Computed values

compound; symmetry; system; theory; average relative linewidth ⟨Γ/ω⟩ at 600 K from the r2SCAN phonon Boltzmann equation [%]
Ruddlesden–Popper Sr3Ti2O7; I4/mmm; -; Boltzmann equation in r2SCAN; 9.86
rhombohedral Li3LuO3; R-3; temperature: 600; Boltzmann equation in r2SCAN; 8.63